Pt4 W1 (No. 87) was studied in HSE06, where its formation energy equals -0.33 eV/atom.
Within r²SCAN+D3(BJ), Cd1 Ge1 O5 Si1 (No. 15) (remark: doubtful: it includes the strain energy of another functional's geometry) is found to have a formation energy of -2.11 eV/atom.
C1 N3 Nb2 Ru2 (No. 10) was studied in HSE06 (remark: doubtful: it includes the strain energy of another functional's geometry), where its formation energy equals -0.20 eV/atom.
Within PBEsol, In1 Li1 Nb1 Rh1 (No. 216) is found to have a formation energy of -0.39 eV/atom.
Ag1 Al3 Ga2 Mg3 (No. 189) was studied in r2SCAN, where its formation energy equals -0.13 eV/atom.
Within vdW-DF-cx, Ir1 Ti5 (No. 123) (remark: doubtful: it includes the strain energy of another functional's geometry) is found to have a formation energy of -0.33 eV/atom.
SrPdMg (P-6m2) was studied in r²SCAN+SOC, where its formation energy equals -0.42 eV/atom.
Within PBEsol, Al3 Ga1 P3 Sb1 (No. 25) is found to have a formation energy of -0.37 eV/atom.